Simulation summary

[r2SCAN+rVV10] Sb4Te2S (R-3m): zz component of the Te electric-field-gradient tensor in its principal axis system = 0.39 ×10²¹ V/m², EFG asymmetry (Te) = 0.00
[r²SCAN] LaPtAg (Pnma): zz component of the Pt electric-field-gradient tensor in its principal axis system = -26.4 ×10²¹ V/m², EFG asymmetry (Pt) = 0.77
[r2SCAN+rVV10] rhombohedral Mg₃HgCl₈ (magnesium mercury chloride) (R3̄m, no. 166): zz component of the Hg electric-field-gradient tensor in its principal axis system = 5.41 ×10²¹ V/m², EFG asymmetry (Hg) = 0.01
[r2SCAN+rVV10] monoclinic Ba-Ir-Bi compound Ba₆IrBi₂ (P2₁/c, no. 14): zz component of the Ir electric-field-gradient tensor in its principal axis system = 4.77 ×10²¹ V/m², EFG asymmetry (Ir) = 0.88, magnitude of the Ir quadrupole coupling constant = 94.1 MHz, highest nuclear quadrupole resonance frequency of iridium = 52.8 MHz
[r²SCAN] tetragonal Sc-Pt-Au compound ScPt₂Au (I4̄m2, no. 119): zz component of the Au electric-field-gradient tensor in its principal axis system = 14.2 ×10²¹ V/m², EFG asymmetry (Au) = 0.00
[r²SCAN] orthorhombic Pt-Ag-Au compound PtAgAu₄ (Cmmm, no. 65): zz component of the Pt electric-field-gradient tensor in its principal axis system = -4.05 ×10²¹ V/m², EFG asymmetry (Pt) = 0.17
[r²SCAN] tetragonal Sr-Pd-Au-Ga compound SrPdAuGa₂ (P4/nmm, no. 129): zz component of the Au electric-field-gradient tensor in its principal axis system = 8.00 ×10²¹ V/m², EFG asymmetry (Au) = 0.00, magnitude of the Au quadrupole coupling constant = 106 MHz, highest nuclear quadrupole resonance frequency of gold = 52.9 MHz
[r2SCAN+rVV10] triclinic C₁₀H₁₄AuF₃N₅O₂P (P1̄, no. 2): zz component of the Au electric-field-gradient tensor in its principal axis system = -72.2 ×10²¹ V/m², EFG asymmetry (Au) = 0.09, magnitude of the Au quadrupole coupling constant = 955 MHz, highest nuclear quadrupole resonance frequency of gold = 478 MHz
[r²SCAN] monoclinic La-Rh-Pt compound La₇Rh₄Pt (Cm, no. 8): zz component of the Pt electric-field-gradient tensor in its principal axis system = -8.09 ×10²¹ V/m², EFG asymmetry (Pt) = 0.53
[r²SCAN] La3AuC (C2/m): zz component of the Au electric-field-gradient tensor in its principal axis system = -24.3 ×10²¹ V/m², EFG asymmetry (Au) = 0.23, magnitude of the Au quadrupole coupling constant = 322 MHz, highest nuclear quadrupole resonance frequency of gold = 162 MHz, EFG asymmetry (C) = 0.07
[r²SCAN] CaIrPtGe2 (P4/nmm): zz component of the Ir electric-field-gradient tensor in its principal axis system = 12.1 ×10²¹ V/m², EFG asymmetry (Ir) = 0.00
[r2SCAN+rVV10] orthorhombic SrLaAuTe₃ (strontium lanthanum gold telluride) (Pnma, no. 62): zz component of the La electric-field-gradient tensor in its principal axis system = 1.96 ×10²¹ V/m²
[r²SCAN] AuHf4N3 (P63/mmc): zz component of the Au electric-field-gradient tensor in its principal axis system = -52.1 ×10²¹ V/m², EFG asymmetry (Au) = 0.00, magnitude of the Au quadrupole coupling constant = 690 MHz, highest nuclear quadrupole resonance frequency of gold = 345 MHz
[r²SCAN] rhombohedral Au₂SbSe (R3̄m, no. 166): zz component of the Au electric-field-gradient tensor in its principal axis system = -2.23 ×10²¹ V/m², EFG asymmetry (Au) = 0.00, magnitude of the Au quadrupole coupling constant = 29.5 MHz, highest nuclear quadrupole resonance frequency of gold = 14.7 MHz
[r²SCAN] monoclinic Fr-Au-Tl compound Fr₂Au₂Tl (C2/c, no. 15): zz component of the Au electric-field-gradient tensor in its principal axis system = 16.0 ×10²¹ V/m², EFG asymmetry (Au) = 0.48, magnitude of the Au quadrupole coupling constant = 211 MHz, highest nuclear quadrupole resonance frequency of gold = 110 MHz
[r²SCAN] CaPt2In5 (Immm): zz component of the Pt electric-field-gradient tensor in its principal axis system = 7.94 ×10²¹ V/m², EFG asymmetry (Pt) = 0.07
[r2SCAN+rVV10] monoclinic Na₂Ag₂HgCl₆ (sodium silver mercury chloride) (C2/m, no. 12): zz component of the Hg electric-field-gradient tensor in its principal axis system = -12.9 ×10²¹ V/m², EFG asymmetry (Hg) = 0.15, magnitude of the Hg quadrupole coupling constant = 121 MHz, highest nuclear quadrupole resonance frequency of mercury = 60.6 MHz
[r²SCAN] tetragonal Ba-Sr-In compound Ba₅Sr₄In₄ (I4/m, no. 87): zz component of the Sr electric-field-gradient tensor in its principal axis system = 1.38 ×10²¹ V/m², EFG asymmetry (Sr) = 0.76, magnitude of the Sr quadrupole coupling constant = 10.2 MHz, highest nuclear quadrupole resonance frequency of strontium = 1.61 MHz, zz component of the In electric-field-gradient tensor in its principal axis system = -5.89 ×10²¹ V/m², EFG asymmetry (In) = 0.44
[r²SCAN] hexagonal Sc-Ir-Al compound Sc₂Ir₃Al (P6₃/mmc, no. 194): zz component of the Ir electric-field-gradient tensor in its principal axis system = -31.9 ×10²¹ V/m², EFG asymmetry (Ir) = 0.89
[r²SCAN] tetragonal YRuIr₂B (yttrium ruthenium iridium boride) (P4/mmm, no. 123): zz component of the Ru electric-field-gradient tensor in its principal axis system = -4.48 ×10²¹ V/m², magnitude of the Ru quadrupole coupling constant = 49.8 MHz, highest nuclear quadrupole resonance frequency of ruthenium = 14.9 MHz
[r²SCAN] Cu3Au2Zn2 (C2/m): zz component of the Au electric-field-gradient tensor in its principal axis system = -15.0 ×10²¹ V/m², EFG asymmetry (Au) = 0.50, magnitude of the Au quadrupole coupling constant = 198 MHz, highest nuclear quadrupole resonance frequency of gold = 103 MHz
[r2SCAN+rVV10] monoclinic KCuAu₂S₂ (potassium copper gold sulfide) (C2/m, no. 12): zz component of the Au electric-field-gradient tensor in its principal axis system = -44.0 ×10²¹ V/m², EFG asymmetry (Au) = 0.10, magnitude of the Au quadrupole coupling constant = 582 MHz, highest nuclear quadrupole resonance frequency of gold = 291 MHz
[r²SCAN] tetragonal Li₂TiIr₂ZnGa₂ (P4̄m2, no. 115): zz component of the Ir electric-field-gradient tensor in its principal axis system = 2.83 ×10²¹ V/m²
[r²SCAN] hexagonal La-Ir-In compound La₆IrIn₂ (P6̄2m, no. 189): zz component of the Ir electric-field-gradient tensor in its principal axis system = 35.4 ×10²¹ V/m², EFG asymmetry (Ir) = 0.03, magnitude of the Ir quadrupole coupling constant = 699 MHz, highest nuclear quadrupole resonance frequency of iridium = 350 MHz
[r²SCAN] tetragonal Ni-Ir-Pt compound Ni₉IrPt₂ (P4/mmm, no. 123): zz component of the Ir electric-field-gradient tensor in its principal axis system = -1.10 ×10²¹ V/m², EFG asymmetry (Ir) = 0.00, magnitude of the Ir quadrupole coupling constant = 21.7 MHz, highest nuclear quadrupole resonance frequency of iridium = 10.8 MHz
[r2SCAN+rVV10] La4IrPTe2 (P2/m): zz component of the Ir electric-field-gradient tensor in its principal axis system = 36.9 ×10²¹ V/m², EFG asymmetry (Ir) = 0.15, magnitude of the Ir quadrupole coupling constant = 728 MHz, highest nuclear quadrupole resonance frequency of iridium = 365 MHz
[r²SCAN] monoclinic Cs₄IrO₄ (cesium iridium oxide) (C2/m, no. 12): zz component of the Ir electric-field-gradient tensor in its principal axis system = 53.0 ×10²¹ V/m², EFG asymmetry (Ir) = 0.00, magnitude of the Ir quadrupole coupling constant = 1045 MHz, highest nuclear quadrupole resonance frequency of iridium = 523 MHz
[r²SCAN] orthorhombic Mg-Au-Zn compound Mg₃AuZn₂ (Cmmm, no. 65): zz component of the Au electric-field-gradient tensor in its principal axis system = 2.49 ×10²¹ V/m², EFG asymmetry (Au) = 0.50, magnitude of the Au quadrupole coupling constant = 32.9 MHz, highest nuclear quadrupole resonance frequency of gold = 17.1 MHz
[r²SCAN] Ce2NHCl2 (Ibam): zz component of the N electric-field-gradient tensor in its principal axis system = -0.82 ×10²¹ V/m², EFG asymmetry (N) = 0.62, magnitude of the N quadrupole coupling constant = 0.408 MHz, highest nuclear quadrupole resonance frequency of nitrogen = 0.369 MHz, zz component of the H electric-field-gradient tensor in its principal axis system = -0.034 ×10²¹ V/m², EFG asymmetry (H) = 0.11
[r²SCAN] tetragonal Mg-Hf-Ir compound MgHfIr₂ (P4/mmm, no. 123): zz component of the Ir electric-field-gradient tensor in its principal axis system = -13.1 ×10²¹ V/m², EFG asymmetry (Ir) = 0.00, magnitude of the Ir quadrupole coupling constant = 259 MHz, highest nuclear quadrupole resonance frequency of iridium = 130 MHz
[r²SCAN] rhombohedral Sc₆O₂N (R3̄, no. 148): zz component of the Sc electric-field-gradient tensor in its principal axis system = -3.11 ×10²¹ V/m², EFG asymmetry (Sc) = 0.52, magnitude of the Sc quadrupole coupling constant = 16.6 MHz, highest nuclear quadrupole resonance frequency of scandium = 3.45 MHz, zz component of the O electric-field-gradient tensor in its principal axis system = -1.20 ×10²¹ V/m², EFG asymmetry (O) = 0.00
[r²SCAN] rhombohedral Ag-Au-Zn compound Ag₃Au₂Zn₈ (R3̄m, no. 166): zz component of the Au electric-field-gradient tensor in its principal axis system = -9.29 ×10²¹ V/m², EFG asymmetry (Au) = 0.00, magnitude of the Au quadrupole coupling constant = 123 MHz, highest nuclear quadrupole resonance frequency of gold = 61.4 MHz